[SG4] Ta4FeRh, slab cut parallel to the (101) plane, around 8 angstroms thick, outermost iron swapped out for ruthenium: WF = 4.40 eV
[MACE-MPA-0 (machine-learned potential)] Ir8Pt (I4/mmm) (remark: without LO-TO splitting): ω_max(Γ) = 176 cm⁻¹
[r2SCAN+SOC] (101)-oriented CuInSn surface (P42/mmc), slab thickness = 7.3 Å: mean density of states in a window of roughly ±0.2 eV centred on EF = 0.375 states/eV per atom
[r²SCAN] (010)-oriented Ba2SrReO6 surface (C2/m), slab thickness = 8.9 Å (remark: doubtful: the average over energy may be far from the value at the Fermi level itself, and can even change the other way): mean density of states in a window of roughly ±0.2 eV centred on EF = 0.492 states/eV per atom
[r2SCAN+SOC] WPd6Zn (P4/mmm), neutral missing Pd atom (next to 8 Pd, 2 W and 2 Zn), 32-atom host supercell, chemical potentials taken from the elemental phases (remark: doubtful: it includes the strain energy of another functional's geometry): formation energy = 1.91 eV
[r2SCAN+D3(BJ)-ATM] La6AgAu3 (Amm2): formation energy per atom = -0.55 eV atom⁻¹
[r²SCAN] Ba3In3Ga2 (P63/mmc), neutral missing In atom, 32-atom supercell: mean density of states in a window of roughly ±0.4 eV centred on EF = 0.504 states/eV per atom
[PBEsol] (110)-oriented TaAu2Cu surface (P4mm), slab thickness = 10.1 Å: γ_surf = 1.82 J/m²
[HSE06] InSnI3 (Cmcm), Br substituting for I (site 2 of 2), 1/18 substitution: unit-cell parameter a = 4.588 Å, unit-cell parameter b = 15.19 Å, c = 11.77 Å, mean dopant-site bond length (CN = 4) = 3.307 Å, change in average atomic volume = -0.531 %
[PBEsol] (10-10)-oriented Ba2Ag surface (P-3m1), slab thickness = 16.4 Å: mean density of states in a window of roughly ±0.2 eV centred on EF = 1.025 states/eV per atom
[r²SCAN] Ru2IrCuAl4 (P4/mmm), Cd substituting for Al, 1 in 16: mean density of states in a window of roughly ±0.4 eV centred on EF = 0.333 states/eV per atom
[PBEsol+DMFT] Ti5Sn3O (P63/mcm), neutral Sn-on-Ti antisite defect (8-fold site), 36-atom supercell: largest long-lived d-shell local moment in the paramagnetic state = 0.228 μB, maximum instantaneous local moment of a d shell = 1.697 μB
[r2SCAN+SOC] Hf8Zn11GaAl12 (Fmmm) (remark: doubtful: the average over energy may be far from the value at the Fermi level itself, and can even change the other way): mean density of states in a window of roughly ±0.4 eV centred on EF = 0.264 states/eV per atom
[r2SCAN+rVV10] Sn2PtSe6 (P-31m), isolated sheet, 1-layer: ionization energy = 6.36 eV
[HSE06] (100)-oriented Pb4GeSe5 surface (I4), slab thickness = 9.5 Å: ionization energy = 4.89 eV
[rMS-RPBEl] Cs2AuBi (Cmcm), neutral Bi-on-Au antisite, 32-atom cell, from the pure elements (remark: doubtful: it includes the strain energy of another functional's geometry): formation energy = 1.06 eV
[PBEsol+DMFT] LiCrBr4 (P2/m), sheet, 1 layer: largest long-lived d-shell local moment in the paramagnetic state = 3.158 μB, maximum instantaneous local moment of a d shell = 3.328 μB
[SCAN+rVV10] RbAg3Te2 (C2/m): atomic volume = 34.3 A^3/atom
[SevenNet-0+D3(BJ) (machine-learned potential)] Au4FBr3 (Cmm2), neutral missing Au atom (next to 1 F), 32-atom host supercell, chemical potentials taken from the elemental phases: formation energy = 0.05 eV
[PET-OMat-S (machine-learned potential)] Zr2PdAu3 (P4mm), Ni substituting for Pd, 1 in 4: substitution energy = 0.78 eV
[HISS] Ba5Pd2Sn (Fmmm): computed electronic gap between occupied and empty levels = 0.000 eV
[TASK] (100)-oriented PbSnS2 surface (Pmmn), slab thickness = 8.2 Å: conduction band minimum below the vacuum level = 2.62 eV
[HISS+SOC] (11-20)-oriented ScInSe2 surface (R3m), slab thickness = 5.7 Å (remark: doubtful: it includes the strain energy of another functional's geometry): γ_surf = 0.54 J/m²
[vdW-DF-C09] Ca2CrTaO6 (C2/m) (remark: not the ground state): computed largest gap near EF = 0.990 eV, computed electronic gap between occupied and empty levels = 0.990 eV
[r2SCAN+rVV10] TiSnPtSe6 (P312) (remark: doubtful): CBM effective mass = 1.11 m0
[PBEsol] Fe9Al2Ga (Immm): K0 = 194 GPa
[r2SCAN+D3(BJ)] SbP3S6 (Pmc21): volumetric mass density = 3.130 g/cm^3, average distance from each atom to its closest neighbor = 2.205 Å, unit-cell parameter a = 3.439 Å, unit-cell parameter b = 11.17 Å, c = 11.24 Å, average distance from Sb to its 3 nearest neighbors = 2.612 Å
[HSE06] RbLiZnTeS (C2221): mh* (harmonic average over directions) = 0.782 m0, energy of mixing ΔE_mix (reference states: RbLiZnTe2 and RbLiZnS2, both in space group I-4m2) = 22.14 meV per atom
[r²SCAN] (010)-oriented CaRh2B2 surface (Fddd), slab thickness = 6.9 Å: mean density of states in a window of roughly ±0.2 eV centred on EF = 0.371 states/eV per atom
[MS-B86bl] (110)-oriented V4MnAl surface (P4/mmm), slab thickness = 8.4 Å: WF = 4.58 eV
[LDA] (100)-oriented CoPd3 surface (I4/mmm), slab thickness = 3.8 Å: mean density of states in a window of roughly ±0.2 eV centred on EF = 1.505 states/eV per atom, degree of spin polarisation around EF = -71.32 %, maximum atom-resolved spin moment = 2.110 μB
[r²SCAN] Zr6FeSi2 (P31m), In substituting for Si, 1/6 substitution: mean density of states in a window of roughly ±0.4 eV centred on EF = 1.008 states/eV per atom